Computed values

## ordered Sn0.25Ge0.5Si0.25O2 (space group C2)
GGA-PBE results
remark: doubtful: it includes the strain energy of another functional's geometry
energy of mixing from Ge3SiO8 and Sn3SiO8 in the C2 structure: 27.2 meV/atom